| compound | symmetry | case | method | lowest optical phonon at the zone centre (negative if imaginary) [cm⁻¹] |
|---|---|---|---|---|
| MnFe2Ni | I4/mmm | -1% biaxial strain in the (001) plane | PET-OMat-S (machine-learned potential) | 193.1 |